Computed values

With HSE06+D3(BJ), we obtain for neutral antisite tungsten on the niobium sublattice (W_Nb) (site 2 of 2) in NbWS4 (R3m) (36-atom cell) a density of electronic states g(E) within roughly 0.4 eV on either side of the Fermi level of 0.276 states/eV per atom.